Computed values

r2SCAN+U run on SrAg2MnV2O8 [C2/c, #15] finished: ρ_calc = 5.14 g cm⁻³, energy relative to competing phases = 23 meV/atom